DFT results

crystal, space group, case, method, remark, γ_surf [J/m2]
tetragonal Cu₂ZnGeTe₄, I-42m, (001) surface plane, r2SCAN, -, 0.38
orthorhombic PbS, Cmcm, (010) surface plane, r2SCAN+rVV10, -, 0.25
hexagonal GaSi₄As, P6₃mc, (11-21) surface plane, r2SCAN+rVV10, may be polar, 1.43
trigonal Ba₆Mg₁₂Bi₁₁Sb, P31m, (10-10) surface plane, r2SCAN, -, 0.53
orthorhombic Li₂ZnAl₂(CN₂)₅, C222, (001) surface plane, r2SCAN, may be polar, 0.85
rhombohedral In₂O₃, -, (10-17) surface plane, r2SCAN, -, 1.48
rhombohedral Zr(SeO₃)₂, R-3, (0001) surface plane, r2SCAN+rVV10, -, 0.12
triclinic Zr₃Ti₅Re, P1, (012) surface plane, r2SCAN, -, 1.94
K5InS4, Pbca, (111) surface, r2SCAN+rVV10, -, 0.23
rhombohedral BaPdF₆, R-3m, (10-10) surface plane, r2SCAN, -, 0.33
Cr3Tc2C4, R3m, "(01-15) surface, no spin", r2SCAN, -, 3.30
monoclinic Zn₅(NO₃)₂(OH)₈·2H₂O, C2/m, (111) surface plane, r2SCAN+rVV10, -, 0.52
cubic Ta₇Sb, F4₁32, (100) surface plane, r2SCAN, -, 2.51
ErHg2, P6/mmm, (10-12) surface, r2SCAN, -, 0.87
orthorhombic LaTiO₂N, I2₁2₁2₁, (110) surface plane, r2SCAN, -, 1.48
monoclinic LuNiC₂, Cm, "(021) surface plane, NSP calculation", r2SCAN, -, 1.63